Simulation summary

HSE06 predicts that a nanosheet of thallium(I) oxide (Tl₂O) (R-3m, #166) (1-layer-thick film) has a theoretical lowest direct bandgap of 1.396 eV. PW91 predicts that the (001) surface plane of MnP-type molybdenum monoarsenide (Pnma, #62) (thickness t = 12.8 Å) (remark: doubtful: it includes the strain energy of another functional's geometry) has a surface energy of 1.71 J/m2. PBE gives the (001) surface plane of cubic rubidium borohydride (F-43m, #216) (thickness t = 7.0 Å) an E_vac − E_VBM of 6.57 eV. PBEsol gives ZrTi₃N₄ (Cmmm, #65) (remark: doubtful: it includes the strain energy of another functional's geometry) a formation energy per atom of -1.90 eV per atom. PBEsol gives the (11-20) surface plane of GaAl₂P₃ (P3m1, #156) (thickness t = 5.8 Å) a theoretical electronic band gap of 0.34 eV. SCAN predicts that the (100) surface of RbNaLi2O2 (Pmn21) (3.4 Å film) has a theoretical electronic band gap of 1.88 eV. PBE+U gives Cl at the S position in sodium chromium disulfide (NaCrS₂) (R-3m, #166) (doped at 1 in 14, biaxially strained by -3% in the (0001) plane) a total magnetic moment per cell of 22 μB and a highest spin moment of any atom of 3.384 μB. SCAN predicts that Ga2AlAs3 (P3m1) (under +3% of biaxial strain in the (0001) plane ({111} on the underlying cubic axes)) has a theoretical largest E_g near the Fermi energy of 0.370 eV and a theoretical energy of the lowest unoccupied state relative to the highest occupied state of 0.370 eV. optB88-vdW gives Lu₂In₃N₅ (Immm, #71) (remark: doubtful: it includes the strain energy of another functional's geometry) a formation energy per atom of -0.86 eV per atom. PBEsol predicts that the (010) surface plane of GeSi₄C (Imm2, #44) (thickness t = 5.4 Å) has an average nearest-neighbor distance ⟨d_NN⟩ of 2.146 Å, a slab thickness between the outermost nuclei of 4.566 Å and a shortest interatomic distance d_min of 1.883 Å. rigid-ion Morse (force field) gives SrCu2O2 (I41/amd) (remark: doubtful: it relaxed to a cell whose proportions differ from the given one's by over 8%) a V/N of 13.7 A^3/atom. PBEsol predicts that Na₅LiCl₄Br₂ (C2, #5) has a K_0 of 25 GPa. PBEsol gives a neutral O vacancy defect (3-fold site) in gamma-HMnO₂ (cell size N_atoms = 32) a total magnetic moment per cell of 0.000 μB and a highest spin moment of any atom of 3.453 μB. PBE+D3(BJ) predicts that I at the Se position (site 1 of 4) in Mo₃NbS₄Se₄ (P3m1, #156) (1 of 12 replaced) has an energy of substitution of 0.83 eV. r2SCAN gives silver(II) oxide (AgO) (P2₁/c, #14) an a-axis length of 5.791 Å, a cell parameter along the b axis of 3.523 Å, a c lattice constant of 5.540 Å, a crystallographic density D_x of 7.615 g/cc, an average nearest-neighbor distance ⟨d_NN⟩ of 2.055 Å and a β (conventional cell) of 107.1 degrees. Measurements on it find a density of 7.483 g/cm³ (298 K). LDA predicts that In₄Se₃S (Pm, #6) (remark: doubtful: the gap is so narrow that the bands may be inverted) has a m_h* (harmonic average over directions) of 0.088 mₑ.